DFT results

With r²SCAN with HSE06 band edges, we obtain for Nb$_\text{Ti}$ in orthorhombic BaTiO$_{3}$ (C222$_{1}$) (4a site at (0.03, 0, 0)) (remark: further charges may be stable) a transition level below conduction band (+1/0) of 0.10 eV.
With r²SCAN with HSE06 band edges, we obtain for Zr$_\text{Sc}$ in rhombohedral Lu$_{3}$ScO$_{6}$ (R$\bar{3}$) (Wyckoff position 3b at (0, 0, 0.5)) (remark: further charges may be stable) a transition level below conduction band (-1/-3) of 0.07 eV.
With DD-RSH-CAM, we obtain for V$_\text{O}$ in monoclinic ZnTi(BO$_{3}$)$_{2}$ (P2$_{1}$/c) (atomic position 4e: 0.06, 0.67, 0.9) (remark: further charges may be stable) a transition level below conduction band (+2/+1) of 2.10 eV and a transition level below conduction band (+1/0) of 0.78 eV.
With DD-RSH-CAM, we obtain for Al-site vanadium in hexagonal BaAl(BO$_{3}$)F$_{2}$ (P$\bar{6}$2c) a transition level below conduction band (-1/-2) of 0.34 eV.